Simulation summary

According to PBEsol on r2SCAN+rVV10 geometries, a wurtzite Al0.67Sc0.33N(0001) film sandwiched between Ti-terminated TiN(111) electrodes under short-circuit conditions (8 cation planes thick, ordered alloy with zigzag chains of the rarer cation, rock-salt TiN strained to fit the film, single domain, with Si in place of all the outermost cations at its top interface) (remark: not checked against measurements; the electrode is strained by up to 5.6%; an interface reacted) has an energy difference between polarization states (up minus down) of -1.24 J/m2.
At the r2SCAN+rVV10 level, a shorted capacitor of wurtzite Al0.67Sc0.33N (0001) between Mo(110) electrodes (8 cation planes thick, ordered alloy with zigzag chains of the rarer cation, bcc Mo strained to fit the film, single domain, with Y in place of all the outermost cations at its top interface) (remark: not checked against measurements; an interface reacted; an energy is sensitive to spin) shows an energy difference between polarization states (up minus down) of 0.08 J/m2.